Calculated properties

Formula & Space group & System & Theory & Remark & V_LDA [Å3/atom] & LDA-calculated formation enthalpy ΔHf at 0 K [eV per atom] \\
\hline
Mg6NSc2 & No. 164 & compare: mixture & DFT (LDA) & - & 19.49 & -0.532 \\
Li2NdAgBi & P4/nmm & compare: mixture & DFT (LDA) & 4f levels left out & 20.45 & -0.549 \\
HfMo3O8 & No. 186 & compare: mixture & DFT (LDA) & - & 11.64 & -2.572 \\
K7GeO4(PO4) & P21 & compare: mixture & DFT (LDA) & - & 16.48 & -2.162 \\
Ag2Au5Pd5 & No. 115 & compare: elements & DFT (LDA) & - & 15.38 & -0.103 \\
Pt2Sn2TaY & No. 122 & compare: mixture & DFT (LDA) & - & 20.96 & -0.865 \\